First-principles data

Task: estimate the DFT (PBEsol) result for orthorhombic ScZr2N3 (space group Immm).
Answer: atomic volume 11.6 Å3/atom